Computed values

| Crystal | Theory | Remark | Nearest-neighbour distance from adsorbate Ru to surface Ru [Å] | Minimum adsorbate–surface C–Ru distance [Å] | Minimum adsorbate–surface O–Ru distance [Å] | Minimum adsorbate–surface Cl–Ru distance [Å] | r$_{max}$(Ru–C), adsorbate-internal bonds [Å] | C-C bond length of the adsorbed species [Å] |
|---|---|---|---|---|---|---|---|---|
| Ru(C$_{2}$H$_{4}$)Cl(CO)$_{3}$ adsorbed on the Ru (0001) facet | rev-vdW-DF2 | a ligand is bound by another atom than usual; some starts fell apart, so it may be short-lived | 2.66 | 2.02 | 2.23 | 2.41 | 2.32 | 1.38 |